[DFT-PBEsol] Sc2BiO (P4/nmm), neutral O vacancy, 32-atom cell: density of states within about 0.4 eV of the Fermi level = 0.472 states/eV per atom
[rMS-RPBEl] MgTaRh2 (P4/mmm, tetragonal), W on the Ta site (WTa), 1 out of 8: density of states within about 0.4 eV of the Fermi level = 0.534 states/eV per atom